(Sc, V)-codoped t-HfO₂ (P42/nmc) with dopants on 9.38% and 9.38% of cation sites, respectively, 0 GPa, Hf₂₆Sc₃V₃O₆₄ quasirandom supercell, single configuration
functional: LDA
remark: the same calculation in r2SCAN+rVV10 missed its lab check; the tetragonal cell is distorted, and is tetragonal only on average; the cell is held, and may deform if free; linear only in small fields
mean static relative permittivity at constant strain: 43.3
lowest principal low-frequency permittivity at constant strain, electronic plus ionic: 21.5
intermediate principal value of the clamped static dielectric tensor: 45.3
highest principal static relative permittivity at constant strain: 63.2

gaseous InMe(Me-amd), name: (N,N'-dimethylacetamidinato)(methyl)indium
functional: G0W0@ωB97X-D3(BJ)//ωB97X-D3(BJ)
remark: not checked against measurements
negative of the energy of occupied level 13 relative to vacuum, counted from the highest, degenerate levels grouped: 14.7 eV
negative of the energy of occupied level 14 relative to vacuum, counted from the highest, degenerate levels grouped: 15.6 eV
negative of the energy of occupied level 15 relative to vacuum, counted from the highest, degenerate levels grouped: 16.2 eV
negative of the energy of occupied level 16 relative to vacuum, counted from the highest, degenerate levels grouped: 16.2 eV
negative of the energy of occupied level 17 relative to vacuum, counted from the highest, degenerate levels grouped: 17.2 eV
negative of the energy of occupied level 18 relative to vacuum, counted from the highest, degenerate levels grouped: 21.1 eV

sinoite (Si₂N₂O), manganese substitutional on silicon, charge 0, spin 3/2, about C1 symmetry, nucleus: Si with 1 O at 1.62 Å and 3 N at 1.70 to 1.73 Å, 3.02 Å from the atom with the most spin
functional: PBEsol on HSE06 geometries
site spin magnetisation (Voronoi-cell integration): 0.017 electrons

MoO₂Cl₂* dissociation into MoOCl₂* and O* on the Si-terminated (112) surface of tetragonal MoSi₂ with 4.8 preadsorbed Cl atoms per nm², cell cross-section 1.24 nm^2
functional: r2SCAN+rVV10//rev-vdW-DF2
remark: the same calculation in rev-vdW-DF2 missed its lab check on clean surfaces' barriers; the surface itself rearranges; the layer rearranges into a higher form than its reference, and a lower one may exist; the saddle has no imaginary mode on a rigid slab
intrinsic activation energy of the surface step, from the adsorbed reactant: 0.30 eV

gas-phase dissociation NbCl4(OSiMe3) → NbCl3(OSiMe3) + Cl
functional: B2GP-PLYP-D3(BJ)//ωB97X-D3(BJ)
remark: not checked against measurements
dissociation energy at 0 K: 3.31 eV

S diffusion along the Σ3(111)[11̄0] symmetric tilt GB in fcc Rh
functional: RPBE
remark: the same calculation in r2SCAN missed its lab check
Ea along [11̄0], with any defect formation energy included: 2.00 eV
Ea along [112̄], with any defect formation energy included: 2.00 eV
activation energy difference relative to bulk diffusion, along the easiest direction: -0.08 eV
segregation-corrected activation energy difference, Qgb + E_seg − Q_bulk (easiest direction): -0.16 eV

surface decomposition of Al(C₂H₅)F* to Al(C₂H₅)* + F* on the Al termination of NiAl(100)
functional: harmonic transition-state theory on optB88-vdW//rev-vdW-DF2
remark: the same calculation in rev-vdW-DF2 missed its lab check on barriers
200 °C forward rate constant, log10(k/s⁻¹): 9.1
300 °C forward rate constant, log10(k/s⁻¹): 9.8
400 °C forward rate constant, log10(k/s⁻¹): 10.2
common logarithm of the rate constant of the back reaction in s⁻¹ per site, at 300 °C and unit coverages: 6.0

Hf(CH3O)(MeCp)2(CH3)(NH) adsorbed on Hf/N-terminated HfN(100)
functional: rev-vdW-DF2
remark: some starts fell apart, so it may be short-lived
adsorbate Hf–O bond length: 2.22 Å
adsorbate C–O bond length: 1.43 Å
adsorbate Hf–N bond length: 2.00 Å

ordered Hf₀.₅Zr₀.₅O₂ [Pc, #7], defect pair of an yttrium substitutional on hafnium and a carbon substitutional on oxygen, polar orthorhombic phase, Hf and Zr in alternate (001) planes, charge 0, spin 1/2, on the O site with 2 Hf and 2 Zr at a mean 2.19 Å, about C1 symmetry, nucleus: O with 1 C at 1.43 Å, 2 Zr at 2.17 to 2.22 Å and 2 Hf at 2.58 to 2.73 Å, 1.43 Å from the atom with the most spin
functional: r2SCAN on HSE06 geometries
remark: this charge is never the stable one; in a test radical the isotropic part was over 25% off the all-electron value
¹⁷O isotropic hyperfine coupling constant: -22.4 MHz
axial component of the ¹⁷O hyperfine tensor, (A∥ − A_iso)/2: -17.5 MHz

ordered In₀.₂₅Al₀.₇₅As [P4̄3m, #215], tin substitutional on arsenic, alloy with an ordered atomic arrangement
functional: DD-RSH-CAM
remark: this method missed its lab check on levels
emission linewidth at room temperature for electron capture by the 0 charge state: 0.30 eV

(0001)-oriented β-Si₃N₄ with 6.0 NH₂ and 6.0 NH surface species per nm², band of the twist of NH2 bonded to Ru and Si (mixed with the rock of CH3 bonded to C; 2 modes per cell) at the reacting site after the step Ru(dmbd)(CO)3 → Ru(dmbd)(CO)2* + CO (dmbd = 2,3-dimethylbutadiene), supercell cross-section 1.5 nm²
functional: rev-vdW-DF2
remark: not checked against measurements; the product may have lower forms
infrared intensity I⊥ (per cell, field perpendicular to the surface plane): 15 km/mol

SiO₂(101) (α-cristobalite, 4.9 single silanols/nm²), band of the bend of OH bonded to Hf and Zr (the higher in wavenumber of 2 such; one mode per cell) at the reacting site after the step Hf-O-H* + ZrCl4 → Hf-O-ZrCl3* + HCl (earlier: HfCl4 binds at O-H and loses Cl as HCl, then H2O replaces the grafted group's Cl with OH, releasing HCl (three times)), supercell cross-section 1.6 nm²
functional: PBEsol
remark: not checked against measurements; the product may have lower forms
infrared intensity I⊥ (per cell, field perpendicular to the surface plane): 61 km/mol

rhombohedral LaAlO₃ [R3̄c, #167], zinc interstitial
functional: r2SCAN
remark: the spin is unsure; a lower state may be missing
number of unpaired electrons in the +2 charge state: 0.0
number of unpaired electrons in the +1 charge state: 1
number of unpaired electrons in the -1 charge state: 1
local magnetic moment on the Zn atom in charge state +1, within its PAW sphere: 0.20 Bohr magnetons
local magnetic moment on the Zn atom in charge state -1, within its PAW sphere: 0.11 Bohr magnetons

amorphous indium gallium zinc oxide with an atomic ratio of In:Ga:Zn = 1:2:1, metal with a share of the trapped electrons at interstitial H (charge -1; with two electrons trapped on metals)
functional: HSE06 ΔSCF on r2SCAN geometries
remark: not checked against measurements; a learned potential made the glass; some sites may ionize in a larger cell; some sites include a lasting rearrangement of the glass; most sites are probably less stable than at charge +1
1σ width of the Zn 2p core-level shift (CLS) distribution for the 10 sites where that species is Zn: 0.33 eV

bilayer of GaSe-type Ga2SeTe (Se-Ga-Ga-Te from the bottom) on ZrSe2 sliding from AbC AccA to AbC BaaB stacking, site letters run upward, cations lowercase and anions uppercase, layers constrained to equal in-plane lattice constants
functional: r2SCAN+rVV10
remark: not checked against measurements
in-plane lattice constant: 3.854 Å
in-plane biaxial strain of the ZrSe₂ layer: 1.65 %
biaxial strain of the GaSe-type Ga2SeTe (Se-Ga-Ga-Te from the bottom) layer: -1.54 %
magnitude of the electrostatic potential step across a lone GaSe-type Ga2SeTe layer on this lattice: 0.336 V
change in the electrostatic potential step (top vacuum minus bottom vacuum): -73.8 mV
reversible 2D polarisation P⊥ (half the absolute change in perpendicular dipole moment per unit area): 0.327 pC/m

TaN [Fm-3m], cleavage on the (100) plane, with a stepped cut in a cell of 3.11 × 6.22 Å
functional: r2SCAN
remark: not checked against measurements; in r2SCAN the structure is unstable, or nearly so, even before it's strained; may depend on the slab's thickness; r2SCAN probably overstates the clean faces' magnetism; the clean faces are a reconstruction, which may need heat to form; the slab has begun to turn into another phase
work of cleavage into two relaxed surfaces with the energetically most favourable structure found at the r2SCAN level: 0.965 J m⁻²

monoclinic HfO₂ [P2₁/c, #14], defect pair of an oxygen-site vacancy and a lanthanum substitutional on hafnium, ground-state configuration in each charge state
functional: HSE06
remark: the supercell may bias an open shell's anisotropy; not checked against measurements
ε(+1/0) − E_VBM at ΔV/V = -1.5% (hydrostatic): 3.954 eV
ε(+1/0) − E_VBM at ΔV/V = +1.5% (hydrostatic): 3.968 eV
(+1/0) charge transition level above the VBM at -2% biaxial strain in the (001) plane: 4.038 eV
(+1/0) charge transition level above the VBM at +2% biaxial strain in the (001) plane: 3.935 eV
(+1/0) charge transition level above the VBM at -1% strain under uniaxial stress along [100]: 3.992 eV
(+1/0) charge transition level above the VBM at +1% strain under uniaxial stress along [100]: 3.916 eV

interstitial H in amorphous In-Si oxide (In:Si = 14:1), 152-atom sample no. 1
functional: HSE06 (relaxed in HSE06)
remark: a learned potential made the glass; the activation energy is too high, to judge by measurements on In-Ga-Zn oxides
migration energy for long-range transport measured from the global-minimum site, charge state +1: 1.28 eV

amorphous indium gallium zinc oxide with an atomic ratio of In:Ga:Zn = 5:1:3, O atom (neighbours In at 2.06 Å (which has 4 O), In at 2.21 Å (6 O), In at 2.24 Å (5 O), In at 2.25 Å (6 O); 2.52 Å from the defect) at an O vacancy (charge +2; the missing O was bonded to 3 In and 1 Zn; nearest metals Zn at 2.2 Å, In at 2.4 Å, In at 2.5 Å, In at 2.6 Å and In at 3.0 Å)
functional: r2SCAN with half a core hole
remark: such values missed their lab check; a learned potential made the glass
O K-edge XAS onset shift vs. the same atom in the defect-free structure: -0.14 eV
O K-edge XAS spectral centroid relative to that of the same atom in the absence of the defect: 0.12 eV

uncovered (110) face of molybdenum, surface Mo atom (bonded to H and 10 Mo, and to Si of the adsorbate; level with the adsorbate-free surface's top heavy atom; one of 2 alike) beside intact adsorbed SiH2(NMe2)2, coverage = 0.89/nm2
functional: r2SCAN ΔSCF on r2SCAN+rVV10 geometries
remark: its lab check passed, but had no case like this
Mo 3d5/2 binding energy (referenced to the Fermi level, calibrated to one measured line): 227.62 eV
Mo 3d5/2 CLS relative to the substrate component: -0.28 eV
ΔBE_initial(Mo 3d5/2) vs. substrate peak: -0.23 eV
final-state component of the Mo 3d5/2 CLS (referenced to the substrate line): -0.05 eV

single Ni atom adsorbed on the Ag(111) surface at a biaxial tensile strain of 1.5%
functional: r2SCAN+rVV10
shortest distance to an Ag atom at the most stable adsorption site: 2.53 Å
height h at the preferred adsorption site, above the top atom of the clean surface: 1.85 Å
net Bader charge at the lowest-energy adsorption site: 0.11 e
absolute Hirshfeld spin moment of the adatom at its most stable site: 1.11 Bohr magnetons
E(hcp) − E(fcc): 0.011 eV

uncovered (0001) face of ruthenium, band of the symmetric Ru-C stretch of CH3 bonded to three Ru (one mode per cell) at the reacting site after the step SiMe3* → SiMe2* + Me* (earlier: SiMe3(NMe2) dissociates at its bond to NMe2), supercell cross-section 1.0 nm²
functional: r2SCAN+rVV10
remark: not checked against measurements; the product may have lower forms
infrared intensity I⊥ (per cell, field perpendicular to the surface plane): 0.1 km/mol

V_Si near the interface of HfO₂/SiO₂ on Si(110), 6.5 Å into the Si from interface 4, the lower (110) face of Si against SiO2, at a site bonded to 4 Si
functional: r2SCAN
remark: one site in one model; shallow levels aren't counted; a nearby site is lower; a lower state of another sort isn't counted
equilibrium charge state at EF = E_VBM of Si: 0.00 e
stable charge state with the Fermi level at the conduction band minimum of Si: -2 e

CaF₂(111) slab, ligand transfer F* + HBr → Br* + HF, which hands Br to a top Ca atom (originally bonded to 7 F), 1.52 nm^2 surface supercell
functional: ωB97M-V//r2SCAN+rVV10
remark: r2SCAN+rVV10 missed its lab check on barriers; a barrierless path may exist; a higher saddle may lie on the way; the saddle covers only a later part of the step
barrier height measured from the initial state of the reaction path: 0.05 eV
TS energy relative to separated reactants: -0.23 eV